Computed values

I substituting for Te (next to 6 Pb) in Pb3SnSe2Te2 (R3m) (1 in 8) was studied in DFT-r2SCAN, where its lattice constant a equals 4.484 Å, its lattice constant c equals 43.77 Å, its mean distance from the doped site to its 6 nearest neighbours equals 3.382 Å and its change in volume per atom equals 0.910 %.
Pd substituting for Mo in β-MoB2 (R-3m) (7.14% Pd) was studied in DFT-r2SCAN, where its lattice constant a equals 3.013 Å, its lattice constant c equals 20.96 Å, its mean distance from the doped site to its 10 nearest neighbours equals 2.408 Å and its change in volume per atom equals 0.407 %.
N incorporated on the O sublattice (NO) (site 3 of 3) in monoclinic Lu$_2$Ge$_2$O$_7$ (C2/m, #12) (1 out of 21) was studied in DFT-HSE06, where its lattice constant a equals 6.885 Å, its lattice constant b equals 9.061 Å, its lattice constant c equals 4.958 Å, its mean distance from the doped site to its nearest neighbour equals 1.811 Å and its change in volume per atom equals 0.545 %.
As substituting for C in a sheet of CoC4N2H4Cl2 (1 in 8) was studied in DFT-r2SCAN, where its lattice constant a equals 3.521 Å, its lattice constant b equals 6.827 Å, its height between the outermost atoms equals 4.226 Å, its mean distance from the doped site to its nearest neighbour equals 1.553 Å and its change in area per atom equals -3.050 %.